With DFT (r2SCAN), we obtain for oxygen vacancy defect in an amorphous SiO₂ capacitor with top and bottom TaN(001) electrodes and 4.0 more oxygen atoms per nm² (3.9 Å from the electrode's outer plane at interface 1, in the amorphous SiO2, at a site bonded to 2 Si, 8.0×10¹³ per cm²) (remark: one site in one model; only its sign was checked against measurements) an electron injection barrier shift (positive = EWF increase) of 0.03 eV.

With LAK, we obtain for Si doping on the Hf site in an amorphous HfO₂ capacitor stack with Ru(0001) electrodes on both sides (3.0 Å from the electrode's outer plane at interface 1, at a site bonded to 5 O + 3 Ru, 10.5×10¹³ per cm²) (remark: one site in one model; includes another atom's leaving its site; includes a wider rearrangement of the stack; only its sign was checked against measurements) an electron injection barrier shift (positive = EWF increase) of -0.72 eV.